## the 180° domain wall on (010) in polar orthorhombic (Pca21) Hf0.821Y0.089Nb0.089O2, with the tetragonal pattern reversed and the polar layers in register, which is locally Pbca, one random arrangement of 168 sites
PBEsol on r2SCAN+rVV10 geometries results
remark: not checked against measurements
E_DW: -31 mJ/m²
mean barrier for the wall to move one step, held flat (with oxygen crossing the cation plane): 262 mJ/m²